First-principles data

a thermal average over PBEsol's bands (fitted to HSE06's, with spin-orbit coupling) predicts that AgAlTe2 in No. 122 has a conduction-band conductivity mass m*_σ based on HSE06 band energies of 0.152 m_0 and a hole conductivity effective mass (HSE06 bands) of 0.535 m_0.
r2SCAN predicts that the (331) face of Na2Sr6Ir in No. 225 (remark: perhaps lowered by a distortion) has a surface energy per unit area of 0.31 J/m².
DD-r2SCANH with spin-orbit coupling gives AlGeO3 in No. 162 a calculated bandgap of 6.65 eV.
r2SCAN gives TiS in No. 187 a mass per unit volume of 4.47 g/cm³, a formation energy with respect to competing phases of -124 meV per atom, an atomisation energy per atom of 5.47 eV atom⁻¹ and a density of states at the Fermi level of 0.15 per eV per atom. As measured, TiS (P63/mmc) has a density of 4.57 g/cm³ (x-ray).
r2SCAN, for the best-conducting or the mean polarisation predicts that Y9Mg4Co in No. 194 (remark: above a zero of ε1 at 0.14 eV that is too damped to count) has a lowest plasmon energy ħω_p (highest-conductivity or averaged polarization) of 11.80 eV.
r2SCAN predicts that Ho5NiPb3 in No. 193 has a rigidity modulus of 37 GPa and a Young's modulus of elasticity of 94 GPa.
AMSET without the carriers' screening of phonons (r2SCAN's bands fitted to HSE06's, with spin-orbit coupling) gives TaI2Br2 in No. 71 a ratio of POP to total scattering rate for holes in the pristine crystal at T = 900 K of 92 %, a p-type power factor anisotropy at 900 K (AMSET, best-axis peak over worst-axis value at the same doping) of 2.0, a maximum p-type power factor along the best axis at 900 K from AMSET of 3.1 μW/(cm K²), a p-type conductivity at p = 10¹⁹ cm⁻³ and 900 K (AMSET) of 0.00 S/cm and a hole mobility at p = 10¹⁹ cm⁻³ and 900 K (AMSET) of 0.0 cm² V⁻¹ s⁻¹.
r2SCAN gives Tb4FeGa12 in No. 229 a width of the photon-energy interval showing hyperbolic behaviour of 0.00 eV, a chroma C* of 1, a L* of 83, a red–green coordinate a* of 0.00, a CIELAB yellow-blue coordinate b* of -1 and a lowest of the three principal plasma energies of 4.08 eV.
r2SCAN+rVV10 gives Pd3Bi2S2 in No. 12 a current spin polarisation (positive for majority spin) of 0.00 %, an rms Fermi velocity of 6.01 10⁵ m/s, a minimum plasma energy ħω_p over all directions of 2.88 eV, a ρλ figure of merit of 24.9 10⁻¹⁶ Ω m², a best-axis resistivity scaling figure of merit ρ_0 × λ of 19.2 10⁻¹⁶ Ω m² and a resistivity–mean free path product along the least favorable axis of 37.5 10⁻¹⁶ Ω m².
r2SCANh gives Li3Ba2NbN4 in No. 15 a calculated bandgap of 3.45 eV.
HSE06 predicts that Ca4YO(BO3)3 in No. 8 has a calculated direct band gap of 6.25 eV.
r2SCAN predicts that FeSb4 in No. 12 has a volume per atom of 26.7 A^3/atom.